Simulation summary

Task: estimate the DFT-HSE06 result for Mo5Ni2 [C2/m] (at 6 GPa).
Answer: calculated electronic band gap 0.00 eV

Task: estimate the r²SCAN+rVV10 result for W2S3Se [Cm] (+2.4% biaxial strain in the (100) plane).
Answer: calculated electronic band gap 0.71 eV

Task: estimate the DFT (LDA) result for orthorhombic VNiSi [Pnma] (-3% biaxial strain parallel to (010)).
Answer: calculated electronic band gap 0.00 eV

Q: What does DFT-PBEsol give for In5AsSb4 [R3m]?
A: The calculated electronic band gap is 0.00 eV.

Q: What does DFT-r2SCAN give for monoclinic K3AsP2 [C2/c]?
A: The calculated electronic band gap is 0.69 eV.

Q: What does DFT (LDA) give for Al4SnSiTe2 [I-4] (on the lattice of Al4SnSiSe2)?
A: The calculated electronic band gap is 0.73 eV.

Task: estimate the vdW-DF-cx result for MoSn3S4Se4 [Pm].
Answer: calculated electronic band gap 0.00 eV

Q: What does HSE12s give for monoclinic AuAg2Sn4 [C2/m] (+3% biaxial strain parallel to (001))?
A: The calculated electronic band gap is 0.00 eV.

Task: estimate the OFR2 result for rhombohedral Al5P4Sb [R3m] (under uniaxial strain of +1.5% in the [0001] direction) (remark: doubtful: the gap is so narrow that the bands may be crossed or inverted).
Answer: calculated electronic band gap 0.11 eV

Task: estimate the rMS-RPBEl result for trigonal CdS [P3_121].
Answer: calculated electronic band gap 0.82 eV
In experiments on CdS (wurtzite, P63mc), the band gap is 2.45 eV (direct).

Task: estimate the revPBE0 result for rhombohedral GaAl4P2As3 [R3m] (shear strain of +5.4% between the [11-20] and [0001] directions).
Answer: calculated electronic band gap 2.42 eV

Q: What does rev-vdW-DF2 give for triclinic C8H6N2O2Se4 [P-1] (+1.6% biaxial strain parallel to (100))?
A: The calculated electronic band gap is 0.68 eV.

Task: estimate the HSE03 result for Hf3Pd2Sn3 [P-62m].
Answer: calculated electronic band gap 0.00 eV

Task: estimate the DFT-HSE06 result for triclinic SrSbVO5 [P-1] (-2% biaxial strain parallel to (100)).
Answer: calculated electronic band gap 3.37 eV

Q: What does HSE12 give for tetragonal SrCaB4C4 [I422]?
A: The calculated electronic band gap is 1.16 eV.

Task: estimate the rVV10 result for monoclinic Ta2SnTe6 [C2/m].
Answer: calculated electronic band gap 0.00 eV